When the reactant complex of the gas-phase ligand exchange MoBr4 + SiH2I2 → MoBr3I + SiH2BrI (triplet) is calculated with ωB97X-D3(BJ), the Si–Br distance (bond formed in the reaction) is 3.48 Å and the Mayer bond order (MBO) of the Si–Br bond created during the reaction is 0.04.